First-principles data

[DFT (r2SCAN)] AlIn3Mg4Ba2 (No. 115): dNN(Mg–In) = 2.90 Å, dNN(Mg–Al) = 2.91 Å, dNN(Ba–Mg) = 3.73 Å
[r2SCAN+rVV10] C7H8Br2Pd (No. 62): dNN(C–H) = 1.08 Å, dNN(Pd–C) = 2.16 Å, dNN(Pd–Br) = 2.45 Å